First-principles data

[r²SCAN+rVV10] (110) face of rutile TiO₂ without adsorbates, ligand transfer O* + SO2Cl2 → O-SO2Cl* + Cl*, which hands Cl to a top Ti atom (originally bonded to 5 O), in-plane supercell area: 1.15 nm2 (remark: not checked against measurements; sensitive to the slab's thickness): adsorption energy before reaction (negative if bound) = -1.00 eV, reaction energy from the separated reactants to the product = -2.36 eV
[transition-state theory on r²SCAN+rVV10] bare Si0.5Ge0.5(100), with buckled dimers (p(2×2)), AsH3 adsorbed, 1.22 nm² cell (remark: not checked against measurements; one random arrangement of the alloy): Arrhenius activation energy of molecular desorption at 250 °C = 0.86 eV, log10 A (s⁻¹), molecular desorption, 250 °C = 15.5, lg(k_des/s⁻¹), molecular desorption, T = 150 °C = 5.2, lg(k_des/s⁻¹), molecular desorption, T = 250 °C = 7.2, lg(k_des/s⁻¹), molecular desorption, T = 350 °C = 8.5, lg(k_des/s⁻¹), molecular desorption, T = 450 °C = 9.5